Simulation summary

SrMgAl in C2/m | DFT-r2SCAN | elastic stiffness C11 62.4 GPa | elastic stiffness C12 17.0 GPa | elastic stiffness C13 19.5 GPa | elastic stiffness C22 73.9 GPa | elastic stiffness C23 29.2 GPa | elastic stiffness C33 40.2 GPa
orthorhombic Ca2LaZn4Si4 in Immm | DFT-r2SCAN | elastic stiffness C44 43.9 GPa | elastic stiffness C55 59.4 GPa | elastic stiffness C66 48.3 GPa
orthorhombic Co5IrGa6 in Cmmm | DFT-r2SCAN | elastic stiffness C44 110 GPa | elastic stiffness C55 110 GPa | elastic stiffness C66 42.5 GPa
tetragonal Sc4Pd5Al in P4/mmm | DFT-r2SCAN | elastic stiffness C11 167 GPa | elastic stiffness C12 106 GPa | elastic stiffness C13 104 GPa | elastic stiffness C33 187 GPa | elastic stiffness C44 44.1 GPa | elastic stiffness C66 55.0 GPa
rhombohedral BCAO in R-3 | r²SCAN+U | elastic stiffness C11 176 GPa | elastic stiffness C12 71.7 GPa | elastic stiffness C13 39.3 GPa | elastic stiffness C33 57.8 GPa | elastic stiffness C44 40.7 GPa | elastic stiffness C14 -6.6 GPa
triclinic C8H9CoNO6 in P-1 | r²SCAN+rVV10 | elastic stiffness C45 -0.5 GPa | elastic stiffness C46 2.4 GPa | elastic stiffness C56 -4.3 GPa
tetragonal Ba2HfTiN4 in P4mm | DFT-r2SCAN | elastic stiffness C11 180 GPa | elastic stiffness C12 127 GPa | elastic stiffness C13 72.5 GPa | elastic stiffness C33 132 GPa | elastic stiffness C44 36.5 GPa | elastic stiffness C66 118 GPa
monoclinic Ba2BiCu2S5 in C2/m | DFT-r2SCAN | elastic stiffness C46 0.7 GPa
tetragonal La2Au2Sn in P4/mbm | DFT-r2SCAN | elastic stiffness C11 98.3 GPa | elastic stiffness C12 60.1 GPa | elastic stiffness C13 61.9 GPa | elastic stiffness C33 103 GPa | elastic stiffness C44 29.4 GPa | elastic stiffness C66 31.0 GPa
orthorhombic La4RhPd3 in Pmm2 | DFT-r2SCAN | elastic stiffness C11 99.1 GPa | elastic stiffness C12 61.1 GPa | elastic stiffness C13 54.1 GPa | elastic stiffness C22 90.6 GPa | elastic stiffness C23 71.7 GPa | elastic stiffness C33 95.0 GPa
tetragonal Ho2RhIn8 in P4/mmm | DFT-r2SCAN | elastic stiffness C11 124 GPa | elastic stiffness C12 44.0 GPa | elastic stiffness C13 49.3 GPa | elastic stiffness C33 121 GPa | elastic stiffness C44 32.0 GPa | elastic stiffness C66 30.8 GPa
TiSi2 in Pnma | DFT-r2SCAN | elastic stiffness C11 193 GPa | elastic stiffness C12 97.7 GPa | elastic stiffness C13 28.8 GPa | elastic stiffness C22 284 GPa | elastic stiffness C23 58.2 GPa | elastic stiffness C33 269 GPa
rhombohedral FeAl(BO3)2 in R-3 | r²SCAN+U | elastic stiffness C11 466 GPa | elastic stiffness C12 149 GPa | elastic stiffness C13 108 GPa | elastic stiffness C33 295 GPa | elastic stiffness C44 101 GPa | elastic stiffness C14 24.5 GPa
orthorhombic NbSn2 in Fddd | DFT-r2SCAN | elastic stiffness C44 34.7 GPa | elastic stiffness C55 52.7 GPa | elastic stiffness C66 55.6 GPa
HfPdZn11 in C2/m | DFT-r2SCAN | elastic stiffness C11 168 GPa | elastic stiffness C12 85.2 GPa | elastic stiffness C13 82.1 GPa | elastic stiffness C22 173 GPa | elastic stiffness C23 87.5 GPa | elastic stiffness C33 180 GPa
orthorhombic TiRuAl in Cmcm | DFT-r2SCAN | elastic stiffness C44 116 GPa | elastic stiffness C55 96.6 GPa | elastic stiffness C66 114 GPa